We ran rev-vdW-DF2 on the band of the antisymmetric C-H stretch of CH2 bonded to C and N (2 modes per cell) at the reacting site before the step O-H* + O-Hf(NEtMe)3* → (O)2Hf(NEtMe)2* + HNEtMe (earlier: Hf(NEtMe)4 binds at O-H and loses NEtMe as HNEtMe) on amorphous SiO2 with 4.1 OH per nm² (1.5 nm² cell) (remark: not checked against measurements; one small patch, and a learned potential made the glass) and found that its infrared intensity (per cell, field normal to the surface) is 5.7 km/mol.
When the band of the scissor of SiH2 bonded to two Ge (one mode per cell) at the reacting site after the step SiH2(g) → SiH2* (at neighbouring atoms of two dimers in one row (bare Ge and bare Ge)) on Si(001)-2×1 surface without adsorbates (cell area 2.4 nm²) is calculated with PBEsol (remark: not checked against measurements; the product may have lower forms; rough, from few k-points), the infrared intensity (per cell, summed over both in-plane directions) is 170 km/mol.
When the band of the rock of NH2 bonded to Si (3 modes per cell) at the reacting site before the step N-H* + HfCp(NMe2)3 → N-Hf(C5H5)(NMe2)2* + HNMe2 on β-Si3N4(0001) (NH2: 6.0 nm⁻², NH: 6.0 nm⁻²) (cell area 1.5 nm²) is calculated with PBEsol (remark: not checked against measurements; rough, from few k-points), the infrared intensity (per cell, summed over both in-plane directions) is 310 km/mol.